Crystal & Symmetry & System & Functional & Result \\
\hline
IrPd3Al4 & R3 & - & r2SCAN meta-GGA & electronic density of states near the Fermi level (within about 0.4 eV) 0.368 states/eV per atom \\
tantalum(IV) selenide & C2/m, No. 12 & - & rev-vdW-DF2 & electronic density of states near the Fermi level (within about 0.4 eV) 0.513 states/eV per atom \\
Pb₃Se₂Sn₂Te₃ & R3m, No. 160 & (112̄0) slab, slab thickness = 6.6 Å & HSE06 hybrid DFT & ionization energy 4.73 eV \\
AuC₂Hf₄P & P6̄m2, No. 187 & (112̄0) slab, slab thickness = 8.3 Å & HSE06 hybrid DFT & electronic density of states near the Fermi level (within about 0.2 eV) 0.196 states/eV per atom \\
C₂PSnTa₄ & P6̄m2, No. 187 & - & PET-MAD-S 1.6 (machine-learned potential) & polycrystalline shear modulus in the Voigt-Reuss-Hill approximation 81.60 GPa; E_Hill 210.3 GPa; single-crystal elastic constant C11 258.2 GPa; single-crystal elastic constant C12 96.08 GPa; single-crystal elastic constant C13 127.5 GPa; single-crystal elastic constant C33 278.7 GPa \\
CuFe₂Sc₅ & Fmmm, No. 69 & - & PBEsol+DMFT & maximum long-time d-shell magnetic moment in the paramagnetic phase 0.406 μB; instantaneous d-shell moment (maximum over sites) 1.799 μB \\
FeLa₃MnO₁₄Sb₃ & R3̄m, No. 166 & - & DFT (PBEsol) & enthalpy of formation -2.23 eV atom⁻¹ \\
Ge₃Nb₄Ti & I4/mcm, No. 140 & (101) slab, slab thickness = 11.2 Å & vdW-DF3-opt2 & calculated band-gap energy 0.00 eV \\